{"compound": "La2MgPdO6", "space_group": "P21/c", "method": "r²SCAN", "low-frequency dielectric constant": 20.0}